Formula; Case; Functional; Remark; Result
reaction Sc(MeCp)2* → Sc(cyclo[C(CH2)CHCHCHCH])(MeCp)* + H* on Sc/Si-terminated ScSi(010) (axes c < a < b); -; optB88-vdW//rev-vdW-DF2; this method puts whole depositions too far uphill; surface reaction energy ΔE, each adsorbate in its own cell 0.02 eV
hydroxylated α-Al₂O₃(0001) with 15.3 bridging OH/nm²; "reaction O-H* + O-HfCl3* → (O)2HfCl2* + HCl (later ligand exchange; following O-H* + HfCl4 → O-HfCl3* + HCl; the grafted Hf is bonded to one O and two OH of the surface), 1.37 nm² surface cell"; rev-vdW-DF2//r2SCAN+rVV10; not checked against measurements; "overall reaction energy, products separated 2.01 eV; overall reaction energy to separated products, best site found 1.70 eV; ΔE_rxn (adsorbed products, before desorption) 1.40 eV; desorption energy of the gas-phase product 0.61 eV"
bare TiN(100); "reaction IMe → C5H7N2* + H* (by C-H scission, with the H going to the surface's N; IMe = 1,3-dimethylimidazol-2-ylidene), 1.16 nm² cell"; r2SCAN+rVV10; not checked against measurements; E(adsorbed products) − E(separated reactants) -0.83 eV
reaction (Cp)* → cyclo[CCHCHCHCH]* + H* on Ni/Si-terminated NiSi(111) precovered with 13.0 Si per nm²; surface cell area 1.16 nm²; RPBE//rev-vdW-DF2; not checked against measurements; surface reaction energy ΔE, each adsorbate in its own cell -0.19 eV
elementary step AlH(hfac)* → hfac* + AlH* over Rh(111); hfac: hexafluoroacetylacetonate; optB88-vdW//rev-vdW-DF2; this method puts whole depositions too far uphill; surface reaction energy ΔE, each adsorbate in its own cell 1.39 eV
bare ruthenium(0001); "reaction MoO2Cl2 → MoO2Cl2* (between the inhibitors) at a full inhibitor layer of trimethoxy(propyl)silane (bound by Si(nPr)(OMe)3 → SiC6H15O3* + ½ H2; 1.9 per nm²), 1.57 nm² supercell"; optB88-vdW//r2SCAN+rVV10; "not checked against measurements; the inhibitors move aside, over an unknown barrier"; E(adsorbed products) − E(separated reactants) -1.64 eV
the reaction CH2CCCH2CHC* + O* → CH2CCCHCHC* + OH* on Ir(211); -; optB88-vdW//rev-vdW-DF2; not checked against measurements; surface reaction energy ΔE, each adsorbate in its own cell 0.05 eV
step in which adsorbed CH₃N(CH₃)CH₂C(CH₃)(O)O and adsorbed O react to give adsorbed CH₃N(CH₂)CH₂C(CH₃)(O)O and adsorbed OH on Cu(111); -; optB88-vdW//rev-vdW-DF2; not checked against measurements; surface reaction energy ΔE, each adsorbate in its own cell 0.12 eV
the reaction MoOF4* → MoF4* + O* on Mo(110); -; RPBE//rev-vdW-DF2; this method puts whole depositions too far uphill; surface reaction energy ΔE, each adsorbate in its own cell -0.93 eV
SiH₂F(ads) → SiH₂(ads) + F(ads) on Ti₅Si₃(0001) with mixed Si/Ti termination; -; RPBE//rev-vdW-DF2; "not checked against measurements; the program warned about an electronic state; its magnetic state may differ from rev-vdW-DF2's"; surface reaction energy ΔE, each adsorbate in its own cell -0.46 eV
reaction Mo((CH3)3CN)2(N(CH3)2)2(NH2)* → Mo((CH3)3CN)2(N(CH3)2)2(NH)* + H* on Mo/N-terminated β-Mo2N(001); -; optB88-vdW//rev-vdW-DF2; this method puts whole depositions too far uphill; surface reaction energy ΔE, each adsorbate in its own cell -0.05 eV
splitting of chemisorbed CH₃C into adsorbed CH₂C and a hydrogen adatom on Si-terminated Mo₅Si₃(110); -; RPBE//rev-vdW-DF2; not checked against measurements; surface reaction energy ΔE, each adsorbate in its own cell 0.09 eV
reaction Al(C2H5)2(acac)* → Al(C2H5)2* + acac* on Al-terminated RuAl(100); acac: acetylacetonate; RPBE//rev-vdW-DF2; this method puts whole depositions too far uphill; surface reaction energy ΔE, each adsorbate in its own cell 1.24 eV
amorphous SiO2 with 4.1 OH per nm², carrying the product of O-H* + Mo(PhEt)2 → O-Mo(PhEt)(PhEt·H)*; reaction Mo(PhEt)(PhEt·H)* + H2 → MoH(PhEt)* + PhEt·H2, 1.45 nm² cell; rev-vdW-DF2//r2SCAN+rVV10; "not checked against measurements; one patch of a glass that a learned potential made; the precursor's own reaction is doubtful; the slab has a lower form"; "E(adsorbed products) − E(separated reactants) 0.52 eV; reaction energy from the separated reactants to the separated products 1.78 eV; E_des of the gaseous product 1.26 eV"
amorphous SiOCN containing 11 atomic percent hydrogen (modeled as Si₄₀O₄₀N₁₈C₁₀H₁₄); reaction Si-C + H2 → Si-H + H-C of one molecule with one Si-C bond, at one 1.99 Å bond picked for a low transition state, with the attacked Si bonded to 2 O, 1 N and 1 C, and the leaving C to 4 Si at angles of 101°, 109° and 119° to the bond; r2SCAN+rVV10; "this method missed its lab check on reaction energies; the glass is a bond-switching model"; ΔE_rxn (vs. free molecule + empty glass, negative = favourable) -0.14 eV
otherwise clean Al₀.₅Ga₀.₅As(110) surface; reaction CH3* + H* → CH4(g) (recombinative desorption) at two bonded surface atoms (Ga-CH3 and As-H), 1.36 nm² surface cell; r2SCAN+rVV10; "not checked against measurements; one random arrangement of the alloy"; "overall reaction energy, products separated -0.15 eV; ΔE_rxn (adsorbed products, before desorption) -0.34 eV; desorption energy of the gas-phase product 0.18 eV"
loss of one I atom from adsorbed SiFI₂ to the surface, forming SiFI* and I*, on Si-terminated MoSi₂(112) in the tetragonal phase; -; r2SCAN+rVV10//rev-vdW-DF2; not checked against measurements; surface reaction energy ΔE, each adsorbate in its own cell -0.37 eV
splitting of chemisorbed CH₂ into adsorbed CH and a hydrogen adatom on Si-terminated TaSi₂(10-12); -; RPBE//rev-vdW-DF2; "not checked against measurements; the surface itself rearranges"; surface reaction energy ΔE, each adsorbate in its own cell -0.14 eV
amorphous Si3N4 with 4.3 NH2 and 4.3 NH per nm²; "reaction N-H* + Ru(EtCp)(dmpd) → N-Ru(dmpd)* + EtCpH (Ru(EtCp)(dmpd) = (2,4-dimethylpentadienyl)(ethylcyclopentadienyl)ruthenium) at a full inhibitor layer of acetylacetone (enol) (bound by Hacac + NH2* → C5H7O2* + NH3; 3.4 per nm²), less one molecule per cell,, 1.16 nm² cell"; optB88-vdW//r2SCAN+rVV10; "not checked against measurements; its edge-sharing tetrahedra may be unusually reactive; one patch of a glass that a learned potential made; the slab has a lower form"; reaction energy from the separated reactants to the separated products 2.03 eV
the reaction Co(tmeda)(C2H5)Cl* + H* → Co(tmeda)Cl* + C2H6* on Al/Co-terminated CoAl(110); tmeda: tetramethylethylenediamine; optB88-vdW//rev-vdW-DF2; "this method puts whole depositions too far uphill; the program warned about an electronic state"; surface reaction energy ΔE, each adsorbate in its own cell -0.90 eV
disordered RuO₂ layer on Ru(0001), with 3.8 OH per nm² (a model of ruthenium's native oxide); "reaction O-[C3H9Si]* + MoCl5 → O-MoCl4* + [C3H9Si]Cl at a full inhibitor layer of (dimethylamino)trimethylsilane (bound by SiMe3(NMe2) + H* → SiC3H9* + C2H7N; 2.5 per nm²), 1.57 nm² supercell"; optB88-vdW//r2SCAN+rVV10; "not checked against measurements; its electronic state is in doubt; one patch of a glass that a learned potential made; other bonds change too"; "E(adsorbed products) − E(separated reactants) -1.61 eV; reaction energy from the separated reactants to the separated products -1.19 eV"
clean C54-TiSi₂(001) surface; "reaction HfCl4 → HfCl3* + Cl* at a full inhibitor layer of aniline (bound by aniline → C6H6N* + H*; 4.5 per nm²), 1.57 nm² supercell"; r2SCAN+rVV10; "not checked against measurements; the inhibitors move aside, over an unknown barrier; the slab has a lower form"; E(adsorbed products) − E(separated reactants) 1.28 eV
Ge(100) (2×1) reconstructed surface with every dimer atom capped by one H; reaction Ge-H* + SnCl4 → Ge-SnCl3* + HCl, 1.28 nm² supercell; r2SCAN+rVV10; not checked against measurements; reaction energy from the separated reactants to the separated products -0.54 eV
splitting of chemisorbed NH₂ into adsorbed NH and a hydrogen adatom on Si-terminated NiSi₂(111); -; r2SCAN+rVV10//rev-vdW-DF2; not checked against measurements; surface reaction energy ΔE, each adsorbate in its own cell 1.06 eV
SiOₓ (amorphous, x = 1.75, cell formula Si₄₀O₇₀); reaction Si-O + H2O → Si-OH + H-O of one molecule with one Si-O bond, for one 1.63 Å Si–O bond chosen for its low-energy transition state, attacked Si coordinated by 4 O, leaving O by 2 Si, Si–O–Si angle 137°; rev-vdW-DF2 on r2SCAN+rVV10 geometries; "the same calculation in r2SCAN+rVV10 missed its lab check on reaction energies; the glass is a bond-switching model"; ΔE_rxn (vs. free molecule + empty glass, negative = favourable) -0.26 eV
HfSiO₄ in non-crystalline form; reaction Si-O + H2 → Si-H + H-O of one molecule with one Si-O bond, single typical site: bond length 1.62 Å, Si under attack with 4 O neighbors, departing O with 2 Si neighbors and a bond angle of 133°; r2SCAN on r2SCAN+rVV10 geometries; "the same calculation in r2SCAN+rVV10 missed its lab check on reaction energies; a learned potential made the glass; other bonds change too; the search is unsure in glasses with a metal"; ΔE_rxn (vs. free molecule + empty glass, negative = favourable) 1.43 eV
m-HfO₂(-111) surface with mixed hydroxylation, 2.3 bridging and 2.3 terminal OH per nm²; reaction O-H* + Ir(acac)3 → O-Ir(acac)2* + Hacac (first ligand exchange), 1.31 nm² surface cell; RPBE//r2SCAN+rVV10; "not checked against measurements; a structure isn't fully relaxed"; "reaction energy from separated reactants to separated products 1.97 eV; energy of reaction from isolated reactants to isolated products, at the best site identified 0.63 eV; E(adsorbed products) − E(separated reactants), before desorption 1.94 eV"
amorphous Si₂₈B₆P₄O₇₅ (BPSG, 3 B : 2 P : 14 Si); reaction B-O + H2 → B-H + H-O of one molecule with one B-O bond, 3-bond average, typical sites; PBE0-D3(BJ) on r2SCAN+rVV10 geometries; "the same calculation in r2SCAN+rVV10 missed its lab check on reaction energies; the glass is a bond-switching model; at some sites the attacked bond doesn't fully break"; ΔE_rxn (vs. free molecule + empty glass, negative = favourable) 0.80 eV
reaction H2* → 2 H* on Al/Ni-terminated NiAl(110) precovered with 7.5 Cl per nm²; surface cell area 0.94 nm²; rev-vdW-DF2; not checked against measurements; surface reaction energy ΔE, each adsorbate in its own cell -0.45 eV
H-covered Si(001)-(2×1) with rebonded SB step edges, apart from the reacting sites; "reaction Si2H5* + H* → SiH2* + SiH4(g) (elimination from an adsorbed fragment; the group's SiH3 leaves with the other site's H) at two neighbouring rebonded atoms at a step's foot (Si-Si2H5 and Si-H), 4.73 nm² surface cell"; HSE06-D3(BJ)//r2SCAN+rVV10 with a CCSD(T) cluster correction; not checked against measurements; "overall reaction energy, products separated 1.33 eV; ΔE_rxn (adsorbed products, before desorption) 1.05 eV; desorption energy of the gas-phase product 0.28 eV"
Si(001)-(2×1) with H on the surrounding sites and one subsurface P atom right under the reaction site; reaction Cl* + H* → HCl(g) (recombinative desorption) at the two atoms of one dimer (Si-Cl and Si-H), 2.36 nm² surface cell; RPBE//r2SCAN+rVV10; not checked against measurements; "overall reaction energy, products separated 1.58 eV; ΔE_rxn (adsorbed products, before desorption) 1.60 eV; desorption energy of the gas-phase product -0.02 eV"
δ-Ni₂Si(100) (axes b < a < c), Ni-terminated: cyclo[CH(SiCl₃)CHCHCHCH]* → cyclo[CH(SiCl₂)CHCHCHCH]* + Cl*; -; rev-vdW-DF2; not checked against measurements; surface reaction energy ΔE, each adsorbate in its own cell -1.19 eV